Simulation summary

compound & symmetry & case & functional & remark & formation enthalpy [eV] \\
\hline
Cd2Zn3S2Se3 & Imm2 & neutral S-on-Se antisite (next to 4 Zn), 30-atom cell, from the pure elements & DFT (PBEsol) & - & -0.2 \\
Mg2In9Sn & P4/mmm & neutral In vacancy (site 4 of 4), 24-atom cell, from the pure elements & DFT-LDA & doubtful: it includes the strain energy of another functional's geometry & 0.6 \\
TaNbAl2 & P4/mmm & neutral Nb-on-Ta antisite, 32-atom cell, from the pure elements & PET-OMat-S (machine-learned potential) & - & -0.1 \\
MgSnSb & P1 & neutral Mg vacancy (site 1 of 2), 24-atom cell, from the pure elements & DFT (PBEsol) & - & 1.8 \\
ScZnGaAl & #47 & neutral scandium vacancy ($\mathrm{V_{Sc}}$), 32-atom supercell, elemental reference states & hybrid DFT (HSE06) & doubtful: it includes the strain energy of another functional's geometry & 2.8 \\
ordered Sn$_{0.5}$Ge$_{0.0625}$Si$_{0.4375}$ & #81 & neutral tin vacancy ($\mathrm{V_{Sn}}$) (site 1 of 4), 32-atom supercell, elemental reference states & SCAN & doubtful: it includes the strain energy of another functional's geometry & 3.3 \\
BaZnIn$_{3}$ & #107 & neutral indium antisite on the barium site ($\mathrm{In_{Ba}}$), 25-atom supercell, elemental reference states & PET-MAD-S 1.6 (machine-learned potential) & - & 3.1 \\
ordered Hf$_{0.5}$Ti$_{1.5}$P & #107 & neutral hafnium vacancy ($\mathrm{V_{Hf}}$), 30-atom supercell, elemental reference states & MS2 & doubtful: it includes the strain energy of another functional's geometry & 3.7 \\
La$_{2}$Ir$_{3}$AgGa$_{4}$ & #115 & neutral iridium self-interstitial ($\mathrm{Ir_{i}}$), 30-atom supercell, elemental reference states & hybrid DFT (HSE06) & doubtful: it includes the strain energy of another functional's geometry & 0.5 \\
MgCd$_{2}$Te$_{3}$ & #4 & neutral cadmium vacancy ($\mathrm{V_{Cd}}$) (site 1 of 2), 24-atom supercell, elemental reference states & DFT (PBEsol) & doubtful & 2.8 \\
Cd2HgSe3 & P21 & neutral Hg vacancy, 24-atom cell, from the pure elements & MACE-MPA-0 (machine-learned potential) & - & 1.4 \\
BaNi$_{2}$SnSb & #129 & neutral barium vacancy ($\mathrm{V_{Ba}}$), 30-atom supercell, elemental reference states & DFT (r2SCAN) & - & 3.7 \\
Au3In4Sn2 & P-3m1 & neutral Sn interstitial, 36-atom cell, from the pure elements & DFT (r2SCAN) & - & 2.2 \\
HMnCl$_{3}$ & #2 & neutral chlorine vacancy ($\mathrm{V_{Cl}}$) (site 1 of 3), 30-atom supercell, elemental reference states & rVV10 & not the ground state & 2.3 \\
Ca$_{2}$NiAgC & #123 & neutral calcium vacancy ($\mathrm{V_{Ca}}$), 30-atom supercell, elemental reference states & DFT-LDA & doubtful: it includes the strain energy of another functional's geometry & 3.4 \\
TaNb$_{4}$VC$_{3}$ & #156 & neutral tantalum self-interstitial ($\mathrm{Ta_{i}}$), 36-atom supercell, elemental reference states & optB88-vdW & doubtful: it includes the strain energy of another functional's geometry & 7.6 \\
NbRuGe & #187 & neutral ruthenium antisite on the niobium site ($\mathrm{Ru_{Nb}}$), 36-atom supercell, elemental reference states & optB88-vdW & doubtful: it includes the strain energy of another functional's geometry & 0.8 \\
Ti$_{2}$FeRh$_{5}$B$_{2}$ & #127 & neutral rhodium vacancy ($\mathrm{V_{Rh}}$) (4-fold site), 40-atom supercell, elemental reference states & DFT (PBEsol) & - & 2.0 \\
ordered Cd$_{0.5}$Hg$_{0.25}$Zn$_{0.25}$Te & #25 & neutral zinc vacancy ($\mathrm{V_{Zn}}$), 32-atom supercell, elemental reference states & r2SCAN+SOC & doubtful: it includes the strain energy of another functional's geometry & 2.1 \\
Ga$_{5}$Al$_{2}$As$_{4}$Sb$_{3}$ & #1 & neutral antimony antisite on the gallium site ($\mathrm{Sb_{Ga}}$) (site 5 of 5), 42-atom supercell, elemental reference states & r2SCAN+D3(BJ) & doubtful: it includes the strain energy of another functional's geometry & 2.1 \\
ordered ZrSe$_{1.5}$Te$_{0.5}$ & #12 & neutral tellurium vacancy ($\mathrm{V_{Te}}$), 36-atom supercell, elemental reference states & HSE06+D3(BJ) & doubtful: it includes the strain energy of another functional's geometry & 3.1 \\
YScGa & #129 & neutral gallium antisite on the scandium site ($\mathrm{Ga_{Sc}}$), 24-atom supercell, elemental reference states & MACE-MPA-0 (machine-learned potential) & - & -0.5 \\
ordered Sn$_{0.375}$Ge$_{0.625}$Se$_{0.625}$Te$_{0.375}$ & #6 & neutral tin vacancy ($\mathrm{V_{Sn}}$) (next to 2 Se and 1 Te), 32-atom supercell, elemental reference states & hybrid DFT (HSE06) & doubtful: it includes the strain energy of another functional's geometry & 1.8 \\
Cd$_{5}$Sn$_{3}$Se$_{8}$ & #166 & neutral tin antisite on the cadmium site ($\mathrm{Sn_{Cd}}$) (site 2 of 3), 32-atom supercell, elemental reference states & MACE-MPA-0 (machine-learned potential) & - & 0.1 \\
ZrRu2Sn & P4/mmm & neutral Sn vacancy, 32-atom cell, from the pure elements & DFT (PBEsol) & doubtful & 3.9 \\
LaCuCdAs2 & P3m1 & neutral As vacancy (4-fold site), 45-atom cell, from the pure elements & DFT (r2SCAN) & doubtful & 2.8 \\
ordered LaRh$_{2}$Ga$_{1.5}$Al$_{0.5}$ & #115 & neutral rhodium vacancy ($\mathrm{V_{Rh}}$) (site 3 of 3), 30-atom supercell, elemental reference states & DFT (PBEsol) & - & 1.8 \\
LaPd$_{6}$Cu$_{6}$ & #12 & neutral palladium vacancy ($\mathrm{V_{Pd}}$) (site 2 of 3), 26-atom supercell, elemental reference states & r2SCAN+SOC & doubtful: it includes the strain energy of another functional's geometry & 1.5 \\
Rh$_{5}$CuAl$_{4}$ & #123 & neutral copper antisite on the rhodium site ($\mathrm{Cu_{Rh}}$) (next to 4 Al and 4 Cu), 40-atom supercell, elemental reference states & vdW-DF2 & doubtful: it includes the strain energy of another functional's geometry & 0.4 \\
Au$_{2}$Ni$_{3}$Sn$_{2}$ & #166 & neutral nickel vacancy ($\mathrm{V_{Ni}}$) (14-fold site), 28-atom supercell, elemental reference states & hybrid DFT (HSE06) & doubtful: it includes the strain energy of another functional's geometry & 0.3 \\
Mg$_{5}$Zn & #155 & neutral zinc vacancy ($\mathrm{V_{Zn}}$), zinc-rich, 48 atoms/cell & DFT (PBEsol) & doubtful & 0.9 \\
PbCd$_{3}$Se$_{3}$Te & #25 & neutral cadmium vacancy ($\mathrm{V_{Cd}}$) (next to 2 Se and 2 Te), 32-atom supercell, elemental reference states & r2SCAN+SOC & doubtful: it includes the strain energy of another functional's geometry & 2.4 \\